Simulation summary

LaCu5Sn (Pnma), (011) surface | RPBE | DFT-RPBE adsorption energy E$_{ads}$ of H -0.30 eV | DFT-RPBE adsorption energy E$_{ads}$ of O -0.89 eV | DFT-RPBE ΔΔE_ads(H − O) 0.58 eV
Zr$_{2}$Ta$_{3}$Si$_{4}$(100) (P2$_{1}$/c, monoclinic), slab: large | RPBE | DFT-RPBE adsorption energy E$_{ads}$ of H -0.54 eV